With HSE06-D3//r2SCAN+rVV10, we obtain for Cl2 on the (101) surface of α-cristobalite SiO2 carrying 4.9 Si–CH3 groups per nm² (coverage 0.61 per nm², reacted: split into CH3Cl (with CH3 from the surface, unbound) and Cl (on Si), 1 Cl-Cl bond opened) (remark: not checked against measurements; other products may be lower) a reactive adsorption energy from the gas (negative if exothermic) of -2.39 eV. With rev-vdW-DF2//r2SCAN+rVV10, we obtain for SF6/H/Si0.5Ge0.5(100)-(2×1) with 1 ML H, i.e. one H per surface dimer atom (coverage 0.82 per nm², reacted: split into SF4 (unbound) and 2 × F (on Si), 2 S-F bonds opened) (remark: not checked against measurements; one random arrangement of the alloy; other products may be lower) a reactive adsorption energy from the gas (negative if exothermic) of -3.86 eV. With RPBE-D3//r2SCAN+rVV10, we obtain for atomic N adsorbed on aminated monoclinic HfO2(001), with 3.8 bridging NH2 and 3.8 bridging OH per nm² (coverage 0.95 per nm², reacted: N2H2 (with NH2 from the surface, on Hf)) (remark: not checked against measurements; the surface is metastable, as it has a lower form; other products may be lower) a reactive adsorption energy from the gas (negative if exothermic) of -2.91 eV. Calculations on MoCl5 adsorption on clean Ia-3 Y2O3(111) (coverage 0.52 per nm², reacted: split into MoCl4 (on O and Y) and Cl (on Y), 1 Mo-Cl bond opened) with rev-vdW-DF2//r2SCAN+rVV10 (remark: not checked against measurements; other products may be lower) yield a reactive adsorption energy from the gas (negative if exothermic) of -4.11 eV.